Computed values

a-InGaZnO4, In atom (neighbours O at 2.07, 2.11, 2.14, 2.17 and 2.20 Å; nearest metal Zn at 3.06 Å; 2.31 Å from the defect) at an O vacancy (charge +2; the missing O was bonded to 2 In, 1 Ga and 1 Zn; nearest metals In at 2.3 Å, Zn at 2.4 Å, In at 2.5 Å, Ga at 2.8 Å and Zn at 3.3 Å); LAK on r²SCAN geometries (remark: such values missed their lab check, which had only other elements; a learned potential made the glass); quadrupole coupling C_Q of ¹¹⁵In 154 MHz; field-gradient asymmetry η 0.14
amorphous In-Ga-Zn oxide (In:Ga:Zn = 2:3:1), O atom (bonded to 3 In; 3.62 Å from the defect) at an O vacancy (charge +2; the missing O was bonded to 1 In and 2 Ga; nearest metals In at 2.1 Å, Ga at 2.3 Å, Ga at 2.5 Å, Ga at 2.6 Å and Ga at 3.5 Å); HSE06 on r²SCAN geometries (remark: such values missed their lab check; a learned potential made the glass); quadrupole coupling C_Q of ¹⁷O 3.86 MHz